DFT results

DFT (r2SCAN) gives an In atom (bonded to 6 O at 2.10 to 2.36 Å) (the lower in coupling of 2 such) in amorphous In-Ga-O with In:Ga = 1:1 (pristine, quenched model 3) (remark: such values missed their lab check, which had only other elements; a learned potential made the glass) a ¹¹⁵In quadrupolar coupling constant C_Q of 72 MHz and a quadrupole asymmetry parameter η of 0.51.
LAK on r2SCAN geometries predicts that an In atom (bonded to 5 O at 2.10 to 2.20 Å) in amorphous In2O3 (defect-free, quenched sample 2) (remark: such values missed their lab check, which had only other elements; a learned potential made the glass; the sign means little, as η is near 1) has a ¹¹⁵In quadrupolar coupling constant C_Q of 193 MHz.
HSE06 on r2SCAN geometries gives an In atom (bonded to 4 O; 3.66 Å from the defect) at an O vacancy (charge +2; the missing O was bonded to 1 In, 1 Ga and 2 Zn; nearest metals Zn at 2.0 Å, Ga at 2.1 Å, Zn at 2.1 Å, In at 2.9 Å and Zn at 3.1 Å) in amorphous InGaZnO4 of low density (4.75 g/cm³) (remark: such values missed their lab check, which had only other elements; a learned potential made the glass) a ¹¹⁵In quadrupolar coupling constant C_Q of -406 MHz.
LAK on r2SCAN geometries gives an In atom (bonded to 6 O; 3.14 Å from the defect) at an O vacancy holding two H (charge +2; as one H on metal and a hydroxyl; the missing O was bonded to 1 Ga and 3 Zn; nearest metals Ga at 1.7 Å, Zn at 2.1 Å, Zn at 2.2 Å, Zn at 2.7 Å and Ga at 3.0 Å) in amorphous In-Ga-Zn oxide (In:Ga:Zn = 1:3:2) (remark: such values missed their lab check, which had only other elements; a learned potential made the glass; includes a lasting rearrangement of the glass) a ¹¹⁵In quadrupolar coupling constant C_Q of 177 MHz.
HSE06 on r2SCAN geometries predicts that an In atom (bonded to 5 O at 2.08 to 2.19 Å) (the higher in coupling of 2 such) in amorphous In-Ga-Zn oxide (In:Ga:Zn = 2:1:1) (defect-free, quenched sample 1) (remark: such values missed their lab check, which had only other elements; a learned potential made the glass) has a ¹¹⁵In quadrupolar coupling constant C_Q of -151 MHz.
HSE06 on r2SCAN geometries gives an In atom (bonded to 6 O; 3.91 Å from the defect) at interstitial H (charge +1; as a hydroxyl; nearest metals In at 2.7 Å, In at 2.8 Å, In at 2.8 Å, In at 3.0 Å and In at 3.0 Å) in amorphous In-Ga oxide (In:Ga = 3:1) (remark: such values missed their lab check, which had only other elements; a learned potential made the glass; includes a lasting rearrangement of the glass) a ¹¹⁵In quadrupolar coupling constant C_Q of -190 MHz.
LAK on r2SCAN geometries gives an In atom (neighbours O at 2.01, 2.05, 2.08 and 2.11 Å; nearest metal Ga at 3.21 Å; 2.72 Å from the defect) at an O vacancy (charge +2; the missing O was bonded to 4 In; nearest metals In at 2.4 Å, In at 2.6 Å, In at 2.6 Å, In at 2.7 Å and Ga at 3.8 Å) in a-InGaZnO (In:Ga:Zn = 3:2:1) (remark: such values missed their lab check, which had only other elements; a learned potential made the glass; the sign means little, as η is near 1) a ¹¹⁵In quadrupolar coupling constant C_Q of 304 MHz and a quadrupole asymmetry parameter η of 0.95.
HSE06 on r2SCAN geometries gives an In atom (bonded to 5 O; 3.89 Å from the defect) at an O vacancy holding one H (charge +1; as H on metal; the missing O was bonded to 3 In and 1 Zn; nearest metals Zn at 1.8 Å, In at 2.1 Å, In at 2.3 Å, In at 2.6 Å and In at 3.4 Å) in amorphous In-Zn-O with In:Zn = 2:1 (remark: such values missed their lab check, which had only other elements; a learned potential made the glass) a ¹¹⁵In quadrupolar coupling constant C_Q of -191 MHz.